Calculated properties

The (100) surface of KMnTe2 (I-4m2) (10.7 Å film) was studied in HSE06, where its calculated energy gap equals 0.00 eV.

Within HSE06+D3, SnGeSe4 (C2/c) is found to have a calculated energy gap of 0.89 eV.

The (100) surface of Ba1 Bi2 Mn2 (I4/mmm) (9.1 Å thick film) was studied in HSE12 (remark: not the ground state), where its calculated energy gap equals 0.00 eV.

A (10-11) film of Y2C (about 9 Å thick, with Sc for the outermost Y) was studied in LDA, where its calculated energy gap equals 0.00 eV.

Within optPBE-vdW, the (010) surface of HfZr4CN4 (Imm2) (9.1 Å film) is found to have a calculated energy gap of 0.00 eV.

NaGaSe2 (I-42d) was studied in WC, where its calculated energy gap equals 1.68 eV.

Within HSE06, the (110) surface of Al4 Ni5 Zr1 (P4/mmm) (6.1 Å thick film) is found to have a calculated energy gap of 0.00 eV.

IrCo (P-3m1) was studied in HSE06, where its calculated energy gap equals 0.00 eV.

Within HSE06, In1 Rh1 Sr1 Zn1 (R3m) is found to have a calculated energy gap of 0.00 eV.

The (10-10) surface of Ga3As2Sb (P31m) (6.2 Å film) was studied in r2SCAN, where its calculated energy gap equals 0.93 eV.

Mo2 O6 U1 (C2/m) was studied in HSE06 (remark: doubtful), where its calculated energy gap equals 0.00 eV.

A 2D sheet of P1 S2 Se1 Zn1 (C2/m) (1 monolayer) was studied in GW (G0W0@r2SCAN), where its calculated energy gap equals 3.95 eV.